Computed values

C8H16N2O6Zn (P2_1/c, No. 14) by r²SCAN+rVV10 => average volume per atom 7.8 Å3/atom